Simulation summary

r2SCAN predicts that the (10-10) facet of hexagonal Zn<sub>2</sub>AuInO<sub>4</sub> in P6<sub>3</sub>/mmc, No. 194 has a surface energy of 1.1 J/m². r2SCAN+rVV10 predicts that the (010) facet of monoclinic Cr<sub>2</sub>Se<sub>2</sub>IBr in Pm, No. 6 has a surface energy of 0.8 J/m². r2SCAN gives the (001) facet of tetragonal Cs<sub>2</sub>Au<sub>2</sub>Hg in I4/mmm, No. 139 a surface energy of 0.1 J/m². r2SCAN+rVV10 predicts that the (10-10) facet of alpha-MnTe has a surface energy of 0.6 J/m². r2SCAN predicts that the (001) facet of tetragonal MoNi in P4/nmm, No. 129 (spin-unpolarized) has a surface energy of 2.4 J/m². r2SCAN predicts that the (11-1) surface of Al2Ge2O7 in C2/c has a surface energy of 1.2 J/m². r2SCAN+rVV10 gives the (10-11) facet of trigonal Sr<sub>2</sub>MgHgSn<sub>2</sub> in P3m1, No. 156 a surface energy of 0.8 J/m². r2SCAN predicts that the (110) surface of KBe5Al4B11O28 in P2 has a surface energy of 1.4 J/m². r2SCAN+rVV10 predicts that the (10-10) facet of trigonal Tl<sub>6</sub>SeS<sub>2</sub> in P31m, No. 157 has a surface energy of 0.4 J/m². r2SCAN predicts that the (111) surface of Sc3ZrO in Cm has a surface energy of 1.5 J/m². r2SCAN+rVV10 predicts that the (001) facet of tetragonal AgHg<sub>2</sub>InTe<sub>4</sub> in I-42m, No. 121 has a surface energy of 0.2 J/m². r2SCAN gives the (113) surface of Rb3K(BF4)4 in P-4m2 a surface energy of 0.2 J/m². r2SCAN+rVV10 gives the (0001) facet of rhombohedral Co<sub>4</sub>Pd in R-3m, No. 166 a surface energy of 2.0 J/m². r2SCAN gives the (201) facet of monoclinic MoSi<sub>2</sub>O<sub>7</sub> in C2, No. 5 a surface energy of 1.0 J/m². r2SCAN predicts that the (101) facet of tetragonal WSi<sub>2</sub> has a surface energy of 2.3 J/m². r2SCAN gives the (11-2) facet of monoclinic HfNb<sub>5</sub>C<sub>4</sub> in C2/m, No. 12 a surface energy of 2.1 J/m². r2SCAN gives the (221) surface of Mn3Al in Pm-3m a surface energy of 1.8 J/m². r2SCAN gives the (0001) facet of rhombohedral LiBa<sub>4</sub>YIr<sub>2</sub>O<sub>12</sub> in R-3m, No. 166 a surface energy of 0.7 J/m². r2SCAN+U predicts that the (102) surface of Gd2Ni2O5 in P4/mmm has a surface energy of 0.5 J/m². r2SCAN gives the (100) facet of tetragonal Pd<sub>2</sub>TiO<sub>6</sub> in P4<sub>2</sub>/mnm, No. 136 a surface energy of 1.5 J/m². r2SCAN+rVV10 gives the (11-26) facet of rhombohedral Pb<sub>2</sub>Sb<sub>2</sub>Te<sub>3</sub> in R-3m, No. 166 (remark: perhaps lowered by a distortion) a surface energy of 0.3 J/m². r2SCAN+rVV10 predicts that the (11-1) facet of monoclinic K<sub>3</sub>BSe<sub>3</sub> in P2<sub>1</sub>/m, No. 11 has a surface energy of 0.3 J/m². r2SCAN gives the (20-21) surface of Ti2MnSb3 in P63/mmc a surface energy of 1.0 J/m². r2SCAN+rVV10 predicts that the (010) surface of NaHgAs in Fddd (remark: may be polar) has a surface energy of 0.9 J/m². r2SCAN+rVV10 predicts that the (111) facet of cubic Pd<sub>2</sub>HgPb in Fm-3m, No. 225 has a surface energy of 1.1 J/m². r2SCAN gives the (101) facet of tetragonal Fe<sub>2</sub>AlGe in I4/mmm, No. 139 a surface energy of 1.3 J/m². r2SCAN gives the (100) surface of P3N5 in Pna21 (remark: may be polar) a surface energy of 1.4 J/m². r2SCAN gives the (101) surface of Sr2IrO5 in Pnma a surface energy of 0.7 J/m². r2SCAN predicts that the (21-30) facet of hexagonal Ba<sub>2</sub>MgIrO<sub>6</sub> in P6<sub>3</sub>mc, No. 186 has a surface energy of 0.9 J/m². r2SCAN predicts that the (02-21) facet of rhombohedral TaMn<sub>2</sub>Fe<sub>6</sub> in R-3, No. 148 has a surface energy of 2.5 J/m². r2SCAN+rVV10 gives the (201) surface of VSCl in C2/m a surface energy of 0.3 J/m². r2SCAN gives the (170) facet of orthorhombic ThMnSi<sub>2</sub> in Cmcm, No. 63 a surface energy of 1.3 J/m².